Computed values

We ran DFT-r2SCAN on InGa₂P₃ (I4̄m2) and found that its bulk modulus is 81 GPa.

When Cd₃SeTe₂ (I4̄m2) is calculated with DFT-PBE, the bulk modulus is 40 GPa.

When PbSiGe₂ (Pmm2) is calculated with DFT-PBEsol, the bulk modulus is 56 GPa.

When Ba2HfPbO6 (P4/mmm) is calculated with MACE-MPA-0 (machine-learned potential), the bulk modulus is 132 GPa.

We ran SevenNet-l3i5 (machine-learned potential) on La₂ScIn₉ (P3̄m1) and found that its bulk modulus is 48 GPa.

When LiWO₃ (R3̄c) is calculated with r²SCAN+D3(BJ), the bulk modulus is 166 GPa.

We ran PET-OMAD-S (machine-learned potential) on In₃GaNAs₃ (Pm) and found that its bulk modulus is 67 GPa.

When NiAl5 (Amm2) is calculated with EAM (force field) (remark: doubtful: it relaxed to a cell whose proportions differ from the given one's by over 8%), the bulk modulus is 87 GPa.

When GaB2PAs2 (P3m1) is calculated with MACE-MPA-0 (machine-learned potential), the bulk modulus is 99 GPa.

When hexagonal diamond Si (P63/mmc) is calculated with CHGNet 0.3.0 (machine-learned potential), the bulk modulus is 85 GPa. In the lab, Si (cubic diamond, Fd-3m) shows a bulk modulus of 98 GPa (298 K).

When In5PAs4 (Cm) is calculated with GFN1-xTB (tight binding), the bulk modulus is 55 GPa.

We ran PET-MAD-S 1.6 (machine-learned potential) on NbZr₅N₆ (C2/m) and found that its bulk modulus is 217 GPa.

We ran DFT-PBE on Pb2GaSbO6 (P4/mmm) and found that its bulk modulus is 144 GPa.

When Bi₃Sb (Pm) is calculated with DFT (LDA), the bulk modulus is 41 GPa.

We ran PET-OMat-S (machine-learned potential) on ZrNb₄VN₆ (P3m1) and found that its bulk modulus is 249 GPa.

When zinc blende Si₀.₅Ge₀.₅ is calculated with GFN1-xTB (tight binding), the bulk modulus is 76 GPa.